DFT results

With PET-OMat-S (machine-learned potential), we obtain for In$_{3}$Ga$_{5}$P$_{7}$Sb in Pm, #6 a shear modulus (Hill average) of 33.83 GPa, a Young's modulus (Hill average) of 85.52 GPa, a Poisson's ratio (Hill average) of 0.264, a Vickers hardness (empirical estimate) of 5.108 GPa, a longitudinal speed of sound in a polycrystal of 4.855 km/s and a transverse speed of sound in a polycrystal of 2.749 km/s. With PBEsol, we obtain for ScZr$_{5}$ in Cm, #8 a bulk modulus of 92 GPa.